First-principles data

Crystal & Symmetry & Method & Result \\
\hline
Ag2Al2SeS3 & C2 & r2SCAN & powder d_eff 4.73 pm/V; maximum SHG coefficient d for parallel pump and harmonic polarizations 7.73 pm/V; Miller's delta 0.052 pm/V \\
stannite copper zinc silicon sulfide & - & r2SCAN & powder d_eff 1.44 pm/V; maximum SHG coefficient d for parallel pump and harmonic polarizations 1.97 pm/V; Miller's delta 0.007 pm/V \\
InAl₂N₃ & Cmc2₁ & r2SCAN & powder d_eff 1.54 pm/V; maximum SHG coefficient d for parallel pump and harmonic polarizations 2.72 pm/V; Miller's delta 0.023 pm/V \\
monocalcium aluminate & P2₁ & r2SCAN & powder d_eff 0.12 pm/V; maximum SHG coefficient d for parallel pump and harmonic polarizations 0.21 pm/V; Miller's delta 0.022 pm/V \\
AgCuAl₂Se₄ & I4̄2m & r2SCAN & powder d_eff 3.76 pm/V; maximum SHG coefficient d for parallel pump and harmonic polarizations 5.13 pm/V; Miller's delta 0.021 pm/V \\
CuAl₂AsSe₂ & I4̄m2 & r2SCAN & powder d_eff 1.90 pm/V; maximum SHG coefficient d for parallel pump and harmonic polarizations 2.59 pm/V; Miller's delta 0.007 pm/V \\
Zn2SnGeN4 & Pmn21 & r2SCAN & powder d_eff 2.57 pm/V \\
β-sodium gallate & - & r2SCAN & powder d_eff 0.19 pm/V; maximum SHG coefficient d for parallel pump and harmonic polarizations 0.27 pm/V; Miller's delta 0.027 pm/V \\